Computed values

According to HSE06, V2WNb2 (R-3m) has a C33 of 245.4 GPa, a C44 of 66.48 GPa, a νH of 0.389, a longitudinal wave velocity of the polycrystalline aggregate of 5.248 km s⁻¹, an aggregate shear-wave velocity VS of 2.238 km s⁻¹ and a θD from elastic constants of 302.2 K.
According to SG4, TaIr₃Al₂ (P4/mmm, no. 123) has a C33 of 418.2 GPa, a C44 of 164.9 GPa, a νH of 0.273, a longitudinal wave velocity of the polycrystalline aggregate of 5.399 km s⁻¹, an aggregate shear-wave velocity VS of 3.019 km s⁻¹ and a θD from elastic constants of 414.2 K.
According to PBEsol, CsCuF₆ (R-3, no. 148) has a C33 of 35.33 GPa, a C44 of 2.80 GPa, a νH of 0.342, a longitudinal wave velocity of the polycrystalline aggregate of 2.302 km s⁻¹, an aggregate shear-wave velocity VS of 1.129 km s⁻¹ and a θD from elastic constants of 148.8 K.
At the PBEsol level, BeMgO₂ (I-42d, no. 122) shows a C33 of 157.3 GPa, a C44 of 126.8 GPa, a νH of 0.310, a longitudinal wave velocity of the polycrystalline aggregate of 9.144 km s⁻¹, an aggregate shear-wave velocity VS of 4.795 km s⁻¹ and a θD from elastic constants of 765.7 K.
At the r2SCAN level, RbIF (I4/mmm, no. 139) shows a C33 of 67.38 GPa and a C44 of 0.63 GPa.
At the HSE06 level, ZrTiNi2Si2 (P-4m2) shows a C33 of 291.4 GPa, a C44 of 98.27 GPa, a νH of 0.254, a longitudinal wave velocity of the polycrystalline aggregate of 7.187 km s⁻¹, an aggregate shear-wave velocity VS of 4.125 km s⁻¹ and a θD from elastic constants of 552.6 K.
At the PBEsol level, PtCo₃Al₄ (P4/mmm, no. 123) shows a C33 of 268.7 GPa, a C44 of 123.6 GPa, a νH of 0.268, a longitudinal wave velocity of the polycrystalline aggregate of 6.421 km s⁻¹, an aggregate shear-wave velocity VS of 3.616 km s⁻¹ and a θD from elastic constants of 522.9 K.
At the optPBE-vdW level, NaAlSe₂ (I4/mcm, no. 140) shows a C33 of 106.5 GPa, a C44 of 14.80 GPa and a νH of 0.346.